Calculated properties

Sn2Cu2Mg [C2/m, no. 12] | DFT (r2SCAN) | density of states within about 0.2 eV of the Fermi level 0.282 states/eV per atom
Al2Ti3Hf [P-3m1, no. 164] | DFT (r2SCAN) | density of states within about 0.2 eV of the Fermi level 0.958 states/eV per atom
Al2GaZr [I4/mmm, no. 139], pressure: 20 GPa | rVV10 | density of states within about 0.2 eV of the Fermi level 0.295 states/eV per atom | mean Fermi velocity 6.716 10⁵ m/s
Al3PtWTi [Amm2, no. 38], uniaxially strained by -3% along [010], zero transverse strain | HISS | density of states within about 0.2 eV of the Fermi level 0.185 states/eV per atom | energy relative to the unstrained cell 11.51 meV/atom | uniaxial stress, positive in tension -8.752 GPa
WZrS2Te2 [P3m1, no. 156], pressure: 4 GPa | DFT (LDA) | density of states within about 0.2 eV of the Fermi level 0.607 states/eV per atom
CaAg2GaS4 [I-42m], on the lattice of SrAg2GaS4 | hybrid DFT (HSE06) | density of states within about 0.2 eV of the Fermi level 0.303 states/eV per atom
TaVRu2 [P4/mmm] | HSE12s | density of states within about 0.2 eV of the Fermi level 0.327 states/eV per atom | mean Fermi velocity 4.012 10⁵ m/s | elastic constant C11 316.1 GPa | elastic constant C12 257.5 GPa | elastic constant C13 218.4 GPa | elastic constant C33 463.5 GPa
SnSc2P [Cmcm, no. 63] | LAK | density of states within about 0.2 eV of the Fermi level 0.366 states/eV per atom
Cd2OTe [I-42d, no. 122] | DFT (LDA) | density of states within about 0.2 eV of the Fermi level 0.138 states/eV per atom
Al7AgY2 [P-4m2, no. 115] | DFT (r2SCAN) | density of states within about 0.2 eV of the Fermi level 0.331 states/eV per atom
SnPtPd2 [P4/mmm, no. 123], -3% equibiaxial strain in (001) | DFT (PBEsol) (remark: doubtful: the average over energy may be far from the value at the Fermi level itself, and can even change the other way) | density of states within about 0.2 eV of the Fermi level 0.293 states/eV per atom
AlCu2Ti [Fm-3m, no. 225] | mBEEF | density of states within about 0.2 eV of the Fermi level 0.395 states/eV per atom | mean Fermi velocity 5.404 10⁵ m/s